Simulation summary

compound & functional & remark & result \\
\hline
chalcopyrite CuBS$_2$(103)/C54 RuAl$_2$(111) junction & r²SCAN+rVV10 & - & interface separation energy 1.49 J m⁻²; shortest interfacial contact distance 2.45 Å; interface dipole potential 0.13 eV \\
crystalline Re$_3$Al gate electrode on amorphous ZrO$_2$, with 4.5 interfacial O atoms per nm² & DFT-r2SCAN & a learned potential made the glass; this method failed its lab check & WF_eff 4.359 eV \\